Calculated properties

We ran DD-PBE0 on a neutral nickel vacancy defect in rhombohedral F1 H1 Ni1 O1 (R3m) (28-atom supercell) and found that its calculated maximum bandgap in the neighbourhood of the Fermi energy is 3.507 eV, its calculated energy gap between occupied and unoccupied states is 1.080 eV, its net magnetic moment of the simulation cell (spin only) is 10 μB and its max. atomic spin moment m_s is 1.689 μB.
When a lead dopant on a thallium site in a sheet of Ca1 I3 Tl1 (1 in every 6 substituted) is calculated with DFT (LDA), the calculated maximum bandgap in the neighbourhood of the Fermi energy is 2.219 eV and the calculated energy gap between occupied and unoccupied states is 0.569 eV.
We ran hybrid DFT (HSE06) on an arsenic dopant on a silicon site (site 2 of 3) in tetragonal Ge1 Si6 (I41/amd) (dopant: As, 1.67%) and found that its calculated maximum bandgap in the neighbourhood of the Fermi energy is 0.954 eV and its calculated energy gap between occupied and unoccupied states is 0.000 eV.
When a neutral sulfur vacancy defect in tetragonal Hg2 S1 Se1 (I-42d) (32-atom supercell) is calculated with AM05, the calculated maximum bandgap in the neighbourhood of the Fermi energy is 0.554 eV and the calculated energy gap between occupied and unoccupied states is 0.554 eV.
We ran hybrid DFT (HSE06) on monoclinic Ga2 S1 Se2 (Cm) and found that its calculated maximum bandgap in the neighbourhood of the Fermi energy is 1.597 eV and its calculated energy gap between occupied and unoccupied states is 1.597 eV.
When the neutral hydrogen interstitial in hexagonal Cd1 Mg1 Se3 Zn1 (P63mc) (36-atom supercell) is calculated with DFT (r2SCAN), the calculated maximum bandgap in the neighbourhood of the Fermi energy is 1.367 eV and the calculated energy gap between occupied and unoccupied states is 0.000 eV.
When a neutral B vacancy in Al3BP2As2 (R3m) (32-atom cell) is calculated with DD-r2SCANH, the calculated maximum bandgap in the neighbourhood of the Fermi energy is 0.217 eV and the calculated energy gap between occupied and unoccupied states is 0.000 eV.
When orthorhombic Al2 As3 Ga2 P1 (Fmm2) is calculated with hybrid DFT (HSE06), the calculated maximum bandgap in the neighbourhood of the Fermi energy is 1.999 eV and the calculated energy gap between occupied and unoccupied states is 1.999 eV.
We ran DD-RSH-CAM+SOC on a neutral oxygen vacancy defect (site 5 of 8) in triclinic Cd4 Ge1 O16 Sn5 (P-1) (26-atom supercell) and found that its calculated maximum bandgap in the neighbourhood of the Fermi energy is 2.799 eV and its calculated energy gap between occupied and unoccupied states is 2.799 eV.
We ran HSEsol on a two-dimensional crystal of I1 S1 Y1 and found that its calculated maximum bandgap in the neighbourhood of the Fermi energy is 3.721 eV and its calculated energy gap between occupied and unoccupied states is 3.721 eV.
When a tellurium dopant on a bromine site in rhombohedral Br1 Cs1 F6 (R-3m) (1 in every 4 substituted) is calculated with HSEsol, the calculated maximum bandgap in the neighbourhood of the Fermi energy is 1.925 eV, the calculated energy gap between occupied and unoccupied states is 1.762 eV, the net magnetic moment of the simulation cell (spin only) is 1 μB and the max. atomic spin moment m_s is 0.260 μB.
We ran hybrid DFT (HSE06) on a fluorine dopant on a chlorine site (2-fold site) in rhombohedral Cl3 Rb1 (R-3m) (dopant: F, 2.08%) and found that its calculated maximum bandgap in the neighbourhood of the Fermi energy is 3.074 eV and its calculated energy gap between occupied and unoccupied states is 3.074 eV.